DFT results

We ran HSE06 on KGaGeO4 (space group I-4) (-2% uniaxial strain along [110]) and found that its calculated band gap is 3.9 eV.
We ran HSE06 on magnesium gallium oxide (space group Cmce) and found that its calculated band gap is 3.8 eV.
When Pd2Se3 (space group R-3m) (under an applied pressure of 3 GPa) is calculated with optB88-vdW, the calculated band gap is 0.0 eV.
When bismuth monophosphide (space group C2/m) (under an applied pressure of 0.5 GPa) is calculated with HSE06, the calculated band gap is 0.0 eV.